First-principles data

Q: What does r2SCAN give for the (010) surface of monoclinic ordered K0.4Li0.6Br (C2/m) (8.4 Å slab)?
A: The ionization energy is 6.53 eV.

Task: estimate the HSE06 result for the (100) surface of monoclinic ordered BeHg0.5Zn1.5S3 (C2) (5.6 Å slab).
Answer: ionization energy 6.74 eV

Q: What does PBEsol+U give for the (10-11) surface of trigonal MgZn2N2 (P-3m1) (12.8 Å slab)?
A: The ionization energy is 4.08 eV.

Task: estimate the HSE12 result for the (11-20) surface of trigonal BaOsFeO6 (P312) (7.6 Å slab) (remark: doubtful: this k-mesh is coarse for a metal).
Answer: ionization energy 6.29 eV

Q: What does HSE06 give for the (100) surface of orthorhombic BiAlO3 (Pnma) (10.8 Å slab)?
A: The ionization energy is 6.20 eV.

Task: estimate the HSE06 result for the (110) surface of PdSeI2 (P-1) (10.7 Å film).
Answer: ionization energy 6.24 eV

Task: estimate the SCAN+rVV10 result for the (001) surface of tetragonal ordered PbS0.8Se0.2 (I4/m) (11.9 Å slab).
Answer: ionization energy 4.69 eV

Task: estimate the HISS result for the (100) surface of tetragonal KLiS (P4/nmm) (12.8 Å slab).
Answer: ionization energy 4.96 eV

In experiments on CaF2 (Fm-3m), the ionisation energy is 11.96 eV (printed as work function, Fermi energy plus half the gap).
Task: estimate the SG4 result for the (311) surface of CaF2 (Fm-3m) (8.2 Å film).
Answer: ionization energy 6.85 eV

Q: What does HSE06 give for the (010) surface of BaWN3 (C2/m) (5.8 Å film)?
A: The ionization energy is 3.03 eV.

Q: What does HSE06+D3 give for a 2D slab of monoclinic SbSe2 (C2/m) (1 layer thick)?
A: The ionization energy is 5.47 eV.

Task: estimate the LDA result for the (11-20) surface of trigonal WTi2SiC4 (P3m1) (4.8 Å slab).
Answer: ionization energy 4.21 eV

Task: estimate the WC result for the (001) surface of monoclinic Ba2MgO3 (C2/c) (12.5 Å slab).
Answer: ionization energy 3.57 eV

Task: estimate the HISS result for a (11-20)-oriented film of KCuTe (~11 Å thick, indexed on the ordered crystal's axes, outermost K replaced by Na).
Answer: ionization energy 5.29 eV

Q: What does HLE16 give for the (010) surface of monoclinic CdSnAsSb (Cc) (17.9 Å slab)?
A: The ionization energy is 5.90 eV.

Task: estimate the PBEsol result for the (100) surface of CsH2I (Pmmn) (10.8 Å film).
Answer: ionization energy 5.37 eV

Q: What does sX-LDA give for the (100) surface of Ba3GeO (Pnma) (15.1 Å film)?
A: The ionization energy is 2.03 eV.

Q: What does rev-vdW-DF2 give for the (010) surface of AuGaS2 (Cc) (12.6 Å film)?
A: The ionization energy is 5.90 eV.

Q: What does LDA give for a (10-10)-oriented film of CsBr (about 13 Å thick, with potassium in place of the outermost cesium)?
A: The ionization energy is 5.45 eV.

Task: estimate the rMS-RPBEl result for a neutral Cu-site vacancy (VCu) in a sheet of CuF3 (calculated in a cell of 32 atoms).
Answer: ionization energy 9.59 eV

Q: What does r²SCAN+D4 give for the (010) surface of SrCaO4 (C2/m) (4.7 Å film)?
A: The ionization energy is 3.91 eV.

Task: estimate the LDA result for a 2D slab of triclinic PtTeSe4 (P-1) (1 layer thick).
Answer: ionization energy 5.46 eV

Task: estimate the HISS+SOC result for the (010) surface of orthorhombic PbSn2Te3 (Immm) (6.3 Å slab).
Answer: ionization energy 4.39 eV

Q: What does PBEsol give for the (010) surface of orthorhombic GaAl2B2N5 (Imm2) (21.4 Å slab)?
A: The ionization energy is 4.24 eV.

Task: estimate the HISS result for the (11-20) surface of rhombohedral Ba4N2HBr (R-3m) (10.0 Å slab).
Answer: ionization energy 2.82 eV

Task: estimate the HISS result for the (010) surface of MgZn3S4 (Cm) (9.6 Å film).
Answer: ionization energy 7.27 eV

Task: estimate the HISS result for the (0001) surface of hexagonal CmCl3 (P6_3/m) (8.2 Å slab).
Answer: ionization energy 8.36 eV

Q: What does LDA give for a sheet of Mo2S3Te (C2/m) (2 layers)?
A: The ionization energy is 6.01 eV.

Task: estimate the mTASK result for the (10-10) surface of rhombohedral KBiTe2 (R-3m) (7.8 Å slab).
Answer: ionization energy 3.81 eV

Q: What does PBEsol give for the (11-20) surface of TlCdSbCl6 (P312) (3.4 Å film)?
A: The ionization energy is 6.61 eV.

Q: What does r2SCAN give for the (010) surface of monoclinic ordered Mg0.2Cd0.2Zn0.6Te (Cm) (8.8 Å slab)?
A: The ionization energy is 5.61 eV.

Task: estimate the r2SCAN result for the (001) surface of monoclinic ScSbO4 (P2_1/c) (10.5 Å slab).
Answer: ionization energy 7.11 eV